Task: estimate the r2SCAN meta-GGA result for an O atom (bonded to 2 Ga and 2 Zn; 3.18 Å from the defect) at an O vacancy holding two H (charge +2; as one H on metal and a hydroxyl; the missing O was bonded to 2 Ga and 1 Zn; nearest metals Ga at 1.8 Å, Ga at 1.9 Å, Zn at 2.3 Å, Zn at 2.7 Å and Zn at 3.6 Å) in amorphous Ga-Zn oxide (Ga:Zn = 1:2) (remark: such values missed their lab check; a learned potential made the glass).
Answer: NQCC C_Q for ¹⁷O -1.37 MHz and η (EFG) 0.66

Q: What does ωB97M-V/SMD//B3LYP-D4 with 12 explicit outer waters give for the aqueous equilibrium [Sn(H2O)5]²⁺ + C2O4²⁻ ⇌ [Sn(C2O4)(H2O)2] + 3 H2O (ligand, in any protonation state: oxalate) (remark: this method missed its lab check; the method's mean absolute error on like measurements is 1.8 log units)?
A: The log10 of the stability constant at 25 °C is 6.2 and the standard free energy of reaction (ΔG°_r, 25 °C) is -35.5 kJ mol⁻¹.

Q: What does ωB97M-V//PBE0-D3(BJ) give for the gas-phase reaction Mo(O)HBr2 → MoOBr + HBr (remark: not checked against measurements; the saddle lies below the separated products; the products need a change of spin)?
A: The HTS − H_reactants at 298 K, single step is 206.1 kJ mol⁻¹, the activation Gibbs energy ΔG‡ at 298 K and 1 bar for a single step is 202 kJ mol⁻¹, the activation Gibbs energy ΔG‡ at 500 K and 1 bar for a single step is 200 kJ mol⁻¹ and the activation Gibbs energy ΔG‡ at 700 K and 1 bar for a single step is 199 kJ mol⁻¹.

Task: estimate the HSE06 hybrid DFT result for polar orthorhombic (Pca21) ZrO2 with Pb on 9.38% of the cation sites and compensating vacancies on 4.69% of the O sites (stress-free, one quasi-random Zr29Pb3O61 cell) (remark: not checked against measurements).
Answer: mean electronic dielectric constant 4.78